rhombohedral GaInO3 in R3, point defect Zn_In (3-fold site), dopant: Zn, 25% | PBE+U | net spin magnetization integrated over the cell 1 Bohr magnetons | largest on-site spin moment 0.129 Bohr magnetons
rhombohedral Mg2SnGeO6 in R3, point defect Sb_Sn, site fraction 1/4 | GGA-PBEsol | net spin magnetization integrated over the cell 0.926 Bohr magnetons | largest on-site spin moment 0.227 Bohr magnetons
orthorhombic K2GeAs2 in Ibam, point defect V_Ge^{×}, 30-atom supercell | GGA-PBE | net spin magnetization integrated over the cell 4 Bohr magnetons | largest on-site spin moment 0.317 Bohr magnetons
trigonal ZrTiS4 in P-3m1, point defect V_Ti^{×}, 24-atom supercell | HSE (remark: doubtful: the moment doesn't fit the electron count, so bands are partly filled on this k-mesh) | net spin magnetization integrated over the cell 1 Bohr magnetons | largest on-site spin moment 0.138 Bohr magnetons
monoclinic ScInSi2O7 in C2, point defect N_O (site 3 of 4), site fraction 1/21 | optB88-vdW | net spin magnetization integrated over the cell 1 Bohr magnetons | largest on-site spin moment 0.507 Bohr magnetons
trigonal Cd5HgSe2Te4 in P3m1, point defect Bi_Se (site 2 of 2), site fraction 1/6 | HSE (remark: doubtful) | net spin magnetization integrated over the cell 1 Bohr magnetons
monoclinic ScGa2AlO6 in Cm, point defect V_Ga^{×} (site 2 of 2), 30-atom supercell | LDA | net spin magnetization integrated over the cell 2.998 Bohr magnetons | largest on-site spin moment 0.494 Bohr magnetons
rhombohedral silver thioarsenite in R3c, point defect Si_As, site fraction 1/4 | GGA-PBEsol | net spin magnetization integrated over the cell 0.916 Bohr magnetons | largest on-site spin moment 0.114 Bohr magnetons
Cd5HgS5Se in P31m, neutral Cd vacancy (next to 4 S), 36-atom cell | HSE | net spin magnetization integrated over the cell 2 Bohr magnetons | largest on-site spin moment 0.193 Bohr magnetons
rutile manganese difluoride, point defect V_Mn^{×}, 24-atom supercell | GGA-PBE (remark: doubtful: the moment doesn't fit the electron count, so bands are partly filled on this k-mesh) | net spin magnetization integrated over the cell 3.894 Bohr magnetons | largest on-site spin moment 4.516 Bohr magnetons
hexagonal graphite (carbon), point defect V_C^{×} (site 2 of 2), +3% biaxial strain in the (0001) plane, 48-atom supercell | SCC-DFTB+LJ (tight binding) (remark: doubtful: the moment doesn't fit the electron count, so bands are partly filled on this k-mesh) | net spin magnetization integrated over the cell 2.163 Bohr magnetons | largest on-site spin moment 0.637 Bohr magnetons
MgSc2Se4 in I41/amd, Cl substituting for Se, 1 in 16 | GGA-PBE (remark: doubtful) | net spin magnetization integrated over the cell 0.003 Bohr magnetons | largest on-site spin moment 0.000 Bohr magnetons
VNbC2 in P-6m2, neutral V vacancy, 36-atom cell | GGA-PBEsol (remark: doubtful) | net spin magnetization integrated over the cell 0.001 Bohr magnetons
perovskite KMgF3 in Pm-3m, neutral Mg vacancy, 40-atom cell | GGA-PBE | net spin magnetization integrated over the cell 1.98 Bohr magnetons | largest on-site spin moment 0.159 Bohr magnetons
HfZrTi2O8 in Imm2, Sb substituting for Ti (site 1 of 2), 1 in 6 | GGA-PBEsol (remark: doubtful) | net spin magnetization integrated over the cell 0.325 Bohr magnetons | largest on-site spin moment 0.094 Bohr magnetons
monoclinic Al12P9Sb2As in Cm, point defect V_P^{×} (site 4 of 6), 24-atom supercell | GGA-PBE (remark: doubtful) | net spin magnetization integrated over the cell 0.111 Bohr magnetons | largest on-site spin moment 0.013 Bohr magnetons
monoclinic GaAlO3 in P21, point defect N_O (next to 1 Al and 2 Ga), dopant: N, 16.7% | GGA-PBEsol | net spin magnetization integrated over the cell 1 Bohr magnetons | largest on-site spin moment 0.538 Bohr magnetons
orthorhombic IrCo2Ni3Al6 in Fmmm, point defect Rh_Ni (8-fold site), site fraction 1/6 | revTPSS (remark: doubtful) | net spin magnetization integrated over the cell 3.229 Bohr magnetons | largest on-site spin moment 0.811 Bohr magnetons
hexagonal boron nitride in P-6m2, point defect C_N (site 1 of 2), dopant: C, 7.14% | r2SCAN+rVV10 | net spin magnetization integrated over the cell 1 Bohr magnetons | largest on-site spin moment 0.312 Bohr magnetons
MgTiO3, neutral Ti-on-Mg antisite in a sheet, 30-atom cell | r²SCAN | net spin magnetization integrated over the cell 2 Bohr magnetons
hexagonal-diamond germanium, point defect Ge_i^{×}, 48-atom supercell | LDA (remark: doubtful) | net spin magnetization integrated over the cell 0.483 Bohr magnetons | largest on-site spin moment 0.148 Bohr magnetons
trigonal Si3Ge2Sn in P3m1, point defect P_Ge (next to 4 Si), ε_biaxial = +1%, strain plane (0001) in the ordered-cell basis, doping level 1/8 | MS2 (remark: doubtful: the moment doesn't fit the electron count, so bands are partly filled on this k-mesh) | net spin magnetization integrated over the cell 0.518 Bohr magnetons | largest on-site spin moment 0.028 Bohr magnetons
triclinic platinum diiodide in P-1, point defect Au_Pt, site fraction 1/12 | GGA-PBE (remark: doubtful) | net spin magnetization integrated over the cell 0.491 Bohr magnetons | largest on-site spin moment 0.097 Bohr magnetons
gamma-germanium(IV) nitride in Fd-3m, point defect In_Ge (4-fold site), dopant: In, 16.7% | MS2 | net spin magnetization integrated over the cell 1 Bohr magnetons | largest on-site spin moment 0.079 Bohr magnetons
tetragonal Zr3GeO8 in I-42m, point defect V_Zr^{×} (4-fold site), 24-atom supercell | SCAN | net spin magnetization integrated over the cell 4 Bohr magnetons | largest on-site spin moment 0.666 Bohr magnetons
orthorhombic Al4As3Sb in Pmm2, point defect Sb_i^{×}, 32-atom supercell | GGA-PBEsol (remark: doubtful: the moment doesn't fit the electron count, so bands are partly filled on this k-mesh) | net spin magnetization integrated over the cell 0.821 Bohr magnetons | largest on-site spin moment 0.122 Bohr magnetons
NaScSe2O6 in Pnma, Hf substituting for Sc, 1 in 4 | GGA-PBEsol (remark: doubtful: two programs disagree under PBEsol) | net spin magnetization integrated over the cell 1.002 Bohr magnetons | largest on-site spin moment 0.225 Bohr magnetons
trigonal Ge7Si5 in P3m1, point defect Bi_Si (site 4 of 5), site fraction 1/15 | vdW-DF-cx (remark: doubtful) | net spin magnetization integrated over the cell 0.000 Bohr magnetons | largest on-site spin moment 0.000 Bohr magnetons
ZrPtS2Se2, I substituting for S (next to 1 Pt and 2 Zr) in a sheet, 25% I | GGA-PBEsol (remark: doubtful) | net spin magnetization integrated over the cell 0.004 Bohr magnetons | largest on-site spin moment 0.001 Bohr magnetons
Sb4Se3Te3, point defect P_Te (site 3 of 3) in a sheet, site fraction 1/6 | r²SCAN (remark: doubtful: the moment doesn't fit the electron count, so bands are partly filled on this k-mesh) | net spin magnetization integrated over the cell 0.555 Bohr magnetons | largest on-site spin moment 0.050 Bohr magnetons
PbCl2-type barium iodide, point defect Se_I (3-fold site), dopant: Se, 12.5% | revPBE+D3(BJ) | net spin magnetization integrated over the cell 1 Bohr magnetons | largest on-site spin moment 0.816 Bohr magnetons
trigonal LiScS2 in P3m1, point defect Sc_Li^{×} (4-fold site), 36-atom supercell | PBE+D3(BJ) (remark: doubtful: the moment doesn't fit the electron count, so bands are partly filled on this k-mesh) | net spin magnetization integrated over the cell 1.783 Bohr magnetons | largest on-site spin moment 0.416 Bohr magnetons